formula, space group, method, net spin moment [μB per atom]
rhombohedral Ir2NiAg2, "R-3m, no. 166", optB88-vdW, 0.04